{"compound": "chromium(IV) oxide (CrO2)", "system": "(100)-oriented slab, ≈9 Å thick, O → S substitution at the outermost O sites", "method": "GGA-PBEsol", "density of states within about 0.2 eV of the Fermi level [states/eV per atom]": 0.361, "spin polarisation near the Fermi level [%]": 95.70, "largest spin moment on one atom [μB]": 1.878}
{"compound": "tetragonal LaC2", "space_group": "I4/mmm", "system": "(001) surface, 6.6 Å film", "method": "PBE+D3", "density of states within about 0.2 eV of the Fermi level [states/eV per atom]": 0.327}
{"compound": "(110) BaGe5 surface", "space_group": "Imma, #74", "system": "4.2 Å slab", "method": "rSCAN", "density of states within about 0.2 eV of the Fermi level [states/eV per atom]": 0.276}
{"compound": "(100) Bi4AuSn4Cu surface", "space_group": "C2, #5", "system": "13.2 Å slab", "method": "GGA-PBEsol", "density of states within about 0.2 eV of the Fermi level [states/eV per atom]": 0.454}
{"compound": "dizirconium silicide (Zr2Si)", "space_group": "I4/mcm, #140", "system": "(101) surface, 4.1 Å slab", "method": "GGA-PBEsol", "density of states within about 0.2 eV of the Fermi level [states/eV per atom]": 1.060}
{"compound": "TaTi", "space_group": "Cmmm, #65", "method": "GGA-PBE", "density of states within about 0.2 eV of the Fermi level [states/eV per atom]": 1.727, "mean Fermi velocity [10⁵ m/s]": 3.649}
{"compound": "MoNb", "system": "(100)-oriented slab, ≈8 Å thick, Mo → Ta substitution at the outermost Mo sites", "method": "GGA-PBEsol", "remark": "doubtful", "density of states within about 0.2 eV of the Fermi level [states/eV per atom]": 1.037}
{"compound": "ZrCuSiAs", "space_group": "P4/nmm", "system": "(100) surface, 3.6 Å film", "method": "GGA-PBEsol", "density of states within about 0.2 eV of the Fermi level [states/eV per atom]": 0.684}